DFT results

r2SCAN predicts that Zn2SnGeAs4 [I-4] has a D_calc of 5.40 g/cm3, an energy relative to competing phases of 6 meV per atom and an atomisation energy per atom of 2.93 eV/atom. r2SCAN+rVV10 predicts that Ga2Si3Se2 [#164] (temperature: 300) has a c-axis lattice thermal conductivity at 300 K from the Boltzmann transport equation with r2SCAN of 1.09 W/mK.